{"formula": "Ta₃Zr₂HfN₆", "sg": "Pmm2", "case": "+1% biaxial strain in the (010) plane", "xc": "PBE", "volume [Å³ per atom]": 11.5}